Calculated properties

Task: estimate the HSE06 (relaxed in HSE06) result for interstitial H in amorphous Ga-Zn oxide (Ga:Zn = 1:5) (150-atom sample no. 4, Fermi level at the conduction band minimum, against ½H2) (remark: a learned potential made the glass; not checked against measurements; includes a lasting rearrangement of the glass).
Answer: formation energy at the most stable site (charge -1, as a hydroxyl beside two trapped electrons) 0.12 eV

Task: estimate the HISS result for oxygen vacancy (V_O) in amorphous indium gallium oxide with In:Ga = 1:5 (180-atom model no. 6, EF = E_CBM, chemical potential from ½O2) (remark: a learned potential made the glass; not checked against measurements).
Answer: formation energy at the most stable site (charge 0) 2.62 eV

Q: What does HSE06 (relaxed in HSE06) give for H_i in a-In-Ga-Sn-O (In:Ga:Sn = 4:1:1) (155-atom model no. 1, EF = E_CBM, chemical potential from ½H2) (remark: a learned potential made the glass; not checked against measurements)?
A: The formation energy at the most stable site (charge +1) is -1.45 eV, the formation energy at the most stable site (charge -1, counting only the hydride at -1) is 1.13 eV and the formation energy at the most stable site (charge -1, as a hydroxyl beside two trapped electrons) is -0.06 eV.

Q: What does HISS give for an O vacancy in amorphous InGaZnO4 of low density (4.75 g/cm³) (168-atom sample no. 4, Fermi level at the conduction band minimum, against ½O2) (remark: a learned potential made the glass; not checked against measurements; corrected for the glass's own relaxation)?
A: The formation energy at the most stable site (charge 0) is 2.89 eV.

Q: What does hybrid DFT (HSE06) give for a-Ga-Zn-O (Ga:Zn = 2:1) containing an H_i defect (168-atom model no. 4, EF = E_CBM, chemical potential from ½H2) (remark: a learned potential made the glass; not checked against measurements)?
A: The formation energy at the most stable site (charge +1) is -0.51 eV and the formation energy at the most stable site (charge -1, counting only the hydride at -1) is 0.06 eV.

Task: estimate the DFT (r2SCAN) result for V_O in a-In-Ga-Zn-O (In:Ga:Zn = 5:1:6) (162-atom model no. 1, EF = E_CBM, chemical potential from ½O2) (remark: a learned potential made the glass; not checked against measurements).
Answer: formation energy at the most stable site (charge +2) 1.35 eV and formation energy at the most stable site (charge 0) 2.67 eV

Task: estimate the HSE06 (relaxed in HSE06) result for an O vacancy in amorphous In-Ga-Zn oxide (In:Ga:Zn = 1:4:1) (174-atom sample no. 1, Fermi level at the conduction band minimum, against ½O2) (remark: a learned potential made the glass; not checked against measurements; corrected for the glass's own relaxation).
Answer: formation energy at the most stable site (charge 0) 2.78 eV

Task: estimate the hybrid DFT (HSE06) result for H_i in a-In-Ga-Zn-O (In:Ga:Zn = 3:1:2) (168-atom model no. 2, EF = E_CBM, chemical potential from ½H2) (remark: a learned potential made the glass; not checked against measurements).
Answer: formation energy at the most stable site (charge +1) -1.49 eV and formation energy at the most stable site (charge -1, counting only the hydride at -1) 0.60 eV

Task: estimate the DD-PBE0 result for an O vacancy in amorphous In-Zn oxide (In:Zn = 1:3) (153-atom sample no. 6, Fermi level at the conduction band minimum, against ½O2) (remark: a learned potential made the glass; not checked against measurements).
Answer: formation energy at the most stable site (charge +2) 2.11 eV and formation energy at the most stable site (charge 0) 2.60 eV

Task: estimate the HSE06 (relaxed in HSE06) result for H_i in a-In-Ga-Zn-O (In:Ga:Zn = 1:1:2) (162-atom model no. 4, EF = E_CBM, chemical potential from ½H2) (remark: a learned potential made the glass; not checked against measurements).
Answer: formation energy at the most stable site (charge +1) -1.26 eV and formation energy at the most stable site (charge -1, counting only the hydride at -1) 0.48 eV

Task: estimate the DFT (r2SCAN) result for V_O in a-In-Ga-Zn-O (In:Ga:Zn = 4:1:1) (174-atom model no. 6, EF = E_CBM, chemical potential from ½O2) (remark: a learned potential made the glass; not checked against measurements).
Answer: formation energy at the most stable site (charge +2) 1.49 eV and formation energy at the most stable site (charge 0) 2.45 eV

Task: estimate the HISS result for oxygen vacancy (V_O) in amorphous gallium zinc oxide with Ga:Zn = 5:1 (174-atom model no. 7, EF = E_CBM, chemical potential from ½O2) (remark: a learned potential made the glass; not checked against measurements).
Answer: formation energy at the most stable site (charge +2) 4.82 eV and formation energy at the most stable site (charge 0) 3.33 eV

Q: What does DFT (r2SCAN) give for H_i in a-In-Ga-Zn-O (In:Ga:Zn = 2:1:2) (161-atom model no. 2, EF = E_CBM, chemical potential from ½H2) (remark: a learned potential made the glass; not checked against measurements)?
A: The formation energy at the most stable site (charge +1) is -1.45 eV and the formation energy at the most stable site (charge -1, counting only the hydride at -1) is 0.85 eV.

Task: estimate the HSE06 (relaxed in HSE06) result for an O vacancy in amorphous In-Zn oxide (In:Zn = 1:1) (162-atom sample no. 7, Fermi level at the conduction band minimum, against ½O2) (remark: a learned potential made the glass; not checked against measurements).
Answer: formation energy at the most stable site (charge +2) 1.38 eV and formation energy at the most stable site (charge 0) 2.30 eV

Q: What does hybrid DFT (HSE06) give for V_O in a-In-Ga-Zn-O (In:Ga:Zn = 1:3:6) (154-atom model no. 8, EF = E_CBM, chemical potential from ½O2) (remark: a learned potential made the glass; not checked against measurements)?
A: The formation energy at the most stable site (charge +2) is 2.58 eV and the formation energy at the most stable site (charge 0) is 2.57 eV.

Q: What does DD-PBE0 give for H_i in a-In-Ga-Zn-O (In:Ga:Zn = 10:1:1) (177-atom model no. 3, EF = E_CBM, chemical potential from ½H2) (remark: a learned potential made the glass; not checked against measurements)?
A: The formation energy at the most stable site (charge +1) is -1.34 eV, the formation energy at the most stable site (charge -1, counting only the hydride at -1) is 0.57 eV and the formation energy at the most stable site (charge -1, as a hydroxyl beside two trapped electrons) is 0.40 eV.

Q: What does hybrid DFT (HSE06) give for a-In-Ga-O (In:Ga = 1:2) containing an H_i defect (180-atom model no. 8, EF = E_CBM, chemical potential from ½H2) (remark: a learned potential made the glass; not checked against measurements)?
A: The formation energy at the most stable site (charge +1) is -1.04 eV and the formation energy at the most stable site (charge -1, counting only the hydride at -1) is 0.77 eV.

Task: estimate the HSE06 (relaxed in HSE06) result for a-Ga-Zn-O (Ga:Zn = 1:1) containing an H_i defect (162-atom model no. 7, EF = E_CBM, chemical potential from ½H2) (remark: a learned potential made the glass; not checked against measurements).
Answer: formation energy at the most stable site (charge +1) -0.36 eV, formation energy at the most stable site (charge -1, counting only the hydride at -1) 0.05 eV and formation energy at the most stable site (charge -1, as a hydroxyl beside two trapped electrons) 0.41 eV

Task: estimate the HISS result for an O vacancy in amorphous In-Zn oxide (In:Zn = 1:5) (150-atom sample no. 2, Fermi level at the conduction band minimum, against ½O2) (remark: a learned potential made the glass; not checked against measurements).
Answer: formation energy at the most stable site (charge +2) 2.34 eV and formation energy at the most stable site (charge 0) 2.97 eV

Q: What does HISS give for a-In-Ga-O (In:Ga = 1:1) containing an H_i defect (180-atom model no. 7, EF = E_CBM, chemical potential from ½H2) (remark: a learned potential made the glass; not checked against measurements; includes a lasting rearrangement of the glass)?
A: The formation energy at the most stable site (charge -1, as a hydroxyl beside two trapped electrons) is -0.26 eV.

Task: estimate the hybrid DFT (HSE06) result for O vacancy in a-Ga2O3 (averaged over samples, Fermi level at EC, chemical potential from ½O2) (remark: a learned potential made the glass; not checked against measurements).
Answer: formation energy at the most stable site (charge +2) 3.48 eV and formation energy at the most stable site (charge 0) 2.84 eV

Task: estimate the DD-PBE0 result for an O vacancy in amorphous In-Ga-Zn oxide (In:Ga:Zn = 1:3:2) (168-atom sample no. 3, Fermi level at the conduction band minimum, against ½O2) (remark: a learned potential made the glass; not checked against measurements).
Answer: formation energy at the most stable site (charge +2) 4.03 eV and formation energy at the most stable site (charge 0) 2.49 eV

Task: estimate the hybrid DFT (HSE06) result for O vacancy in a-In2O3 (180-atom model no. 6, EF = E_CBM, chemical potential from ½O2) (remark: a learned potential made the glass; not checked against measurements; corrected for the glass's own relaxation).
Answer: formation energy at the most stable site (charge +2) 1.22 eV

Task: estimate the DD-PBE0 result for H_i in a-In-Ga-Zn-O (In:Ga:Zn = 4:2:3) (168-atom model no. 3, EF = E_CBM, chemical potential from ½H2) (remark: a learned potential made the glass; not checked against measurements).
Answer: formation energy at the most stable site (charge +1) -0.99 eV and formation energy at the most stable site (charge -1, counting only the hydride at -1) -0.49 eV